1. Ni3Pd3Fe2 (Pmmm), neutral Ni-on-Pd antisite (next to 4 Fe, 6 Ni and 2 Pd), 32-atom supercell, elemental reference states: DFT (PBEsol) formation enthalpy 0.07 eV
2. Al5CuHf (P4/mmm), neutral B in an interstitial position, 28-atom supercell, elemental reference states: r2SCAN-L (remark: doubtful: it includes the strain energy of another functional's geometry) formation enthalpy 1.14 eV
3. AlCuRh2 (P4/mmm), neutral Cu-on-Rh antisite, 32-atom supercell, elemental reference states: DFT (PBEsol) formation enthalpy 0.41 eV
4. ordered Sc2Cd0.5Zn0.5O4 (F-43m), neutral Cd-on-Sc antisite, 28-atom supercell, elemental reference states: MACE-MPA-0 (machine-learned potential) formation enthalpy 7.19 eV
5. ordered Hg0.5Zn0.5S0.25Te0.75 (Cm), neutral Zn vacancy (next to 4 Te), 32-atom supercell, elemental reference states: r2SCAN meta-GGA (remark: doubtful) formation enthalpy 2.25 eV
6. ZrBi2CaO6 (R3), neutral Ca interstitial, 30-atom supercell, elemental reference states: HSE06 hybrid DFT formation enthalpy -0.35 eV
7. Zn5MgO6 (P-4m2), neutral O interstitial, 48-atom supercell, elemental reference states: MACE-MPA-0 (machine-learned potential) formation enthalpy 1.56 eV
8. ordered In0.75Ga0.25P (I212121), neutral P-on-In antisite (site 2 of 3), 32-atom supercell, elemental reference states: PBEsol+D3(BJ) (remark: doubtful: it includes the strain energy of another functional's geometry) formation enthalpy 2.34 eV
9. ordered Hf1.5Zr1.5C2N (P-3m1), neutral C-on-N antisite, 36-atom supercell, elemental reference states: r2SCAN meta-GGA formation enthalpy 1.83 eV
10. TiHfN (C2/m), neutral Ti-on-Hf antisite, 36-atom supercell, elemental reference states: PET-OMat-S (machine-learned potential) formation enthalpy 0.08 eV
11. CaCoNiSi2 (I-4m2), neutral Ca vacancy, 25-atom cell, from the pure elements: HSE06 hybrid DFT (remark: doubtful: it includes the strain energy of another functional's geometry) formation enthalpy 3.38 eV
12. Zn5CdSSe5 (Cm), neutral Zn vacancy (site 2 of 5), 36-atom supercell, elemental reference states: r2SCAN meta-GGA formation enthalpy 3.78 eV
13. Mg2RhIn3 (Pmma), neutral In vacancy (8-fold site), 24-atom cell, from the pure elements: HSE06 hybrid DFT (remark: doubtful: it includes the strain energy of another functional's geometry) formation enthalpy 1.96 eV
14. ordered Sn0.2Ge0.8S0.4Te0.6 (Cm), neutral Te vacancy (site 1 of 3), 30-atom supercell, elemental reference states: DFT-LDA formation enthalpy 2.16 eV
15. La4PoTe3 (Pm-3m), neutral La vacancy (next to 2 Po and 4 Te), 32-atom supercell, elemental reference states: DFT-LDA (remark: doubtful) formation enthalpy 1.58 eV
16. Au9Mg2 (P-1), neutral Au vacancy (site 1 of 5), Mg-rich limit, 33-atom supercell: r2SCAN meta-GGA formation enthalpy 0.26 eV